Substitutional Nb on the Y site (site 1 of 2) in cubic yttrium oxide (1 in every 16 substituted) was studied in DFT (PBEsol), where its net spin moment of the cell equals 2 μB and its largest spin moment on one atom equals 1.031 μB.
Within r2SCAN meta-GGA, Cd substituting for Al in InAlTe3 (Cc) (1 in 6) is found to have a net spin moment of the cell of 0.999 μB and a largest spin moment on one atom of 0.258 μB.
A neutral Si vacancy defect (site 1 of 3) in hexagonal SiGe (P6_3mc) (cell size N_atoms = 36) was studied in TM (remark: doubtful: the moment doesn't fit the electron count, so bands are partly filled on this k-mesh), where its net spin moment of the cell equals 0.629 μB and its largest spin moment on one atom equals 0.143 μB.
Within DFT (PBEsol), substitutional Sn on the Ta site in orthorhombic CuTa2O6 (copper(II) tantalate) (Immm) (1 in every 8 substituted) (remark: doubtful: the moment doesn't fit the electron count, so bands are partly filled on this k-mesh) is found to have a net spin moment of the cell of 2.778 μB and a largest spin moment on one atom of 0.515 μB.
O substituting for Cl (3-fold site) in Y2NCl3 (Pbcn) (1 in 12) was studied in mBEEF, where its net spin moment of the cell equals 1 μB and its largest spin moment on one atom equals 0.573 μB.
Within r²SCAN+D3(BJ), substitutional Na on the Ba site in hexagonal BaGaBO3F2 (P6_3/m) (1 in every 6 substituted) is found to have a net spin moment of the cell of 1 μB and a largest spin moment on one atom of 0.067 μB.
Substitutional Ni on the Cu site in monoclinic Cu2CrGaO4 (C2/m) (1 in every 8 substituted) was studied in r²SCAN+rVV10, where its net spin moment of the cell equals 1 μB and its largest spin moment on one atom equals 2.552 μB.
Within HSE06 hybrid DFT, a neutral Pd vacancy defect in tetragonal PdFeCl4 (I-4) (cell size N_atoms = 24) is found to have a net spin moment of the cell of 18 μB and a largest spin moment on one atom of 3.939 μB.